DFT results

r²SCAN+D3(BJ) gives a nanosheet of NbW₂S₆ [Cm, monoclinic] (2-layer-thick film) a N(E) within ~0.2 eV of EF of 0.310 states/eV per atom.
PBE predicts that the (11-20) surface of Hg2SSe [P3m1] (8.5 Å film) has an electron affinity χ of 4.61 eV.